First-principles data

- SrSnO₃ with the perovskite structure, (001) film, biaxial ε_∥ = +3%, SG Pnma, pc axes a ≤ b: r2SCAN+rVV10 (remark: not checked against measurements) lattice constant a 4.159 Å, lattice constant b 4.159 Å, lattice constant c 3.954 Å, volume per formula unit 68.38 Å³, mean bond angle at the anions that join octahedra 158.1 degrees
- AlN, layered hexagonal, buckling suppressed by constraint, Sc dopant on 16.7% of cation sites, Al₄₀Sc₈N₄₈ SQS supercell, one configuration, coherent with wurtzite (0001) at +3% biaxial strain: r2SCAN+rVV10 (remark: not checked against measurements) lattice constant a 3.275 Å, lattice constant c 4.310 Å
- polar Pca2₁ phase of ZrO₂ with 3.12 cat.% Sr and compensating vacancies on 1.56% of O sites, fully relaxed Zr₃₁SrO₆₃ supercell, one special quasi-random structure: r²SCAN (remark: not checked against measurements) lattice constant a 5.297 Å, lattice constant b 5.078 Å, lattice constant c 5.121 Å
- wurtzite AlN co-doped with Ca (16.7% of cation sites) and Ti (16.7% of cation sites), (0001) film, -3% epitaxial strain, one Al₃₂Ca₈Ti₈N₄₈ SQS supercell: r²SCAN (remark: not checked against measurements) lattice constant a 3.157 Å, lattice constant c 5.245 Å
- polar orthorhombic (Pca21) ZrO₂ with Y on 3.12% of the cation sites and Ta on 3.12% of the cation sites, fully relaxed Zr₃₀YTaO₆₄ supercell, one special quasi-random structure: HSE06 (remark: not checked against measurements) lattice constant a 5.272 Å, lattice constant b 5.061 Å, lattice constant c 5.088 Å
- wz-AlN with a cation-site Ga concentration of 83.3%, fully relaxed Ga₄₀Al₈N₄₈ supercell, one special quasi-random structure: r²SCAN lattice constant a 3.170 Å, lattice constant c 5.155 Å
- wz-AlN with a cation-site B concentration of 20.8%, fully relaxed Al₃₈B₁₀N₄₈ supercell, one special quasi-random structure: r²SCAN (remark: not checked against measurements) lattice constant a 2.999 Å, lattice constant c 4.817 Å
- coherent rutile TiO₂/SiO₂ multilayer with periodic (001) stacking, fully relaxed C2/m cell, repeat of 5 + 1 cation layers, referred to ideal rutile axes, a no longer than b: PBEsol (remark: not checked against measurements) lattice constant a 4.530 Å, lattice constant b 4.530 Å, lattice constant c 2.906 Å, volume per formula unit 29.81 Å³, largest deviation of a cell angle from 90° 0.2 degrees
- polar orthorhombic (Pca21) HfO2 with Ca on 6.25% of the cation sites and Mo on 6.25% of the cation sites, stress-free, one quasi-random Hf28Ca2Mo2O64 cell: LDA (remark: not checked against measurements) lattice constant a 5.183 Å, lattice constant b 4.985 Å, lattice constant c 5.009 Å
- wz-AlN with a cation-site Sb concentration of 8.33%, fully relaxed Al₄₄Sb₄N₄₈ supercell, one special quasi-random structure: r²SCAN (remark: not checked against measurements) lattice constant a 3.145 Å, lattice constant c 5.099 Å
- polar Pca2₁ phase of HfO₂ with 3.12 cat.% Mg and compensating vacancies on 1.56% of O sites, fully relaxed Hf₃₁MgO₆₃ supercell, one special quasi-random structure: HSE06 (remark: not checked against measurements) lattice constant a 5.238 Å, lattice constant b 5.032 Å, lattice constant c 5.072 Å
- GaN, layered hexagonal, buckling suppressed by constraint, In dopant on 33.3% of cation sites, Ga₃₂In₁₆N₄₈ SQS supercell, one configuration, coherent with wurtzite (0001) at -3% biaxial strain: LDA (remark: not checked against measurements) lattice constant a 3.170 Å, lattice constant c 6.011 Å
- cation-deficient rocksalt Al₀.₇₅Sc₀.₂₅N with 18.8% Ti and 6.25% compensating vacancies on the cation sublattice, fully relaxed Al₂₄Sc₁₂Ti₉N₄₈ supercell, one special quasi-random structure: r²SCAN (remark: not checked against measurements) lattice constant a 4.221 Å
- zinc blende Al0.67Sc0.33N with Ga on 16.7% of the cation sites, stress-free, one quasi-random Al24Sc16Ga8N48 cell: r²SCAN lattice constant a 4.559 Å
- polar orthorhombic (Pca21) Hf0.5Zr0.5O2 with Ga on 12.5% of the cation sites and compensating vacancies on 3.12% of the O sites, (111) film at 0% biaxial strain, one quasi-random Hf14Zr14Ga4O62 cell: PBEsol (remark: not checked against measurements) lattice constant a 5.237 Å, lattice constant b 5.001 Å, lattice constant c 5.079 Å
- zinc blende GaN with Ca on 25% of the cation sites and Ti on 25% of the cation sites, stress-free, one quasi-random Ga24Ca12Ti12N48 cell: r²SCAN (remark: not checked against measurements) lattice constant a 4.708 Å